First-principles data

crystal & space group & case & method & remark & result \\
\hline
rutile germanium dioxide & P4$_{2}$/mnm & Vac$_{\mathrm{Ge}}$-Vac$_{\mathrm{O}}$ associate, charge -1, spin 1/2, about Cs symmetry, nucleus: Ge with 6 O at 1.87 to 1.95 Å, 3.36 Å from the atom with the most spin & hybrid DFT (HSE06) & the isotropic part lacks core polarization & ⁷³Ge principal hyperfine coupling constant of smallest magnitude 0.47 MHz; ⁷³Ge principal hyperfine coupling constant of intermediate magnitude 0.65 MHz; principal component of A(⁷³Ge) with the largest absolute value 0.66 MHz \\
(111) surface of silicon with one F atop every top-layer Si atom & - & etch step (*Si)3Si• + SF6(g) → (*Si)3SiF + SF5(g) (the dangling bond taking F from SF6), 1.15 nm^2 surface supercell & r2SCAN+rVV10 & this method missed its lab check on barriers; semilocal DFT tends to lower or remove radicals' barriers & forward activation barrier starting from the adsorbed reactant 0.44 eV; E$_{TS}$ relative to the separated reactants 0.22 eV; energy barrier of the back reaction from the adsorbed products 1.74 eV; effective activation energy E$_{a}$,eff (largest uphill climb from any state to a later one, desorption included) 0.44 eV \\
unsupported 6-cation-layer (010) slab cleaved from ferroelectric o-HfO$_{2}$ (Pca21) & - & P ∥ c, 2 HF(ads) per face, 26 Å² cell & r2SCAN+rVV10 & not checked against measurements & surface stress f$_{xx}$ (x along the 5.04 Å cell edge, tensile > 0) -0.98 N/m; surface stress f$_{⊥}$ (perpendicular to the 5.04 Å cell edge, positive for tension) -0.49 N/m; absolute shear surface stress along the 5.04 Å lattice vector 0.00 N/m \\
amorphous mixed oxide of indium, gallium and zinc in the atomic proportions 2:2:1 & - & O atom (bonded to 1 In, 2 Ga and 1 Zn; 2.91 Å from the defect) at interstitial H (charge -1; as a hydroxyl; nearest metals Ga at 2.4 Å, Zn at 2.6 Å, Zn at 2.6 Å, In at 2.8 Å and Ga at 2.9 Å) & LAK on r2SCAN geometries & such values missed their lab check; a learned potential made the glass; it may ionize in a larger cell; metals trap two of the electrons, and in HSE06 such forms are almost never as stable as charge +1 & C_Q (e²qQ/h) of ¹⁷O 2.63 MHz \\
bare, unpassivated (110) RuAl & - & surface Ru atom (bonded to H, 6 Al and 4 Ru; level with the adsorbate-free surface's top heavy atom; one of 2 alike) beside intact adsorbed Ti(NMe2)4, 1.00 nm⁻² coverage & PBEsol ΔSCF on r2SCAN+rVV10 geometries & its lab check passed, but had no case like this; its calibration, in a metal, may not carry over & Fermi-referenced Ru 3d5/2 XPS binding energy calibrated to a single measured peak 278.56 eV \\
O_Ni in NiAl(110) (Al/Ni-terminated, site depth 0.2 Å) & - & O moves off-site on relaxation & r2SCAN+rVV10 on rescaled rev-vdW-DF2 geometries & the same calculation in rev-vdW-DF2 missed its lab check on pure metals; metastable, as the impurity lies lower away from the site & ΔE$_{subst}$ with H$_{2}$O(g) → O + H$_{2}$(g) as the O source and ferromagnetic Ni(s) as the Ni sink 0.20 eV; E$_{seg}$ (vs. equivalent site 4.2 Å deep, negative when this site is preferred) -1.06 eV \\
the reaction C2H4* → CH2CH* + H* on Si-terminated NiSi2(111) & - & - & rev-vdW-DF2 & not checked against measurements & ΔE$_{rxn}$ (species adsorbed separately) 0.43 eV \\
amorphous Si3N4 with 4.3 NH2 and 4.3 NH per nm² & - & reaction NH2* + OctPO3H2 → C8H18O3P* + NH3 (OctPO3H2 = octylphosphonic acid), 2.33 nm² cell & ωB97M-V//r2SCAN+rVV10 & not checked against measurements; its edge-sharing tetrahedra may be unusually reactive; one patch of a glass that a learned potential made; other bonds change too; the slab has a lower form & reaction energy before product desorption, relative to the separated reactants -2.18 eV; ΔE$_{r}$ for non-interacting reactants going to non-interacting products -1.42 eV; by-product desorption energy 0.75 eV \\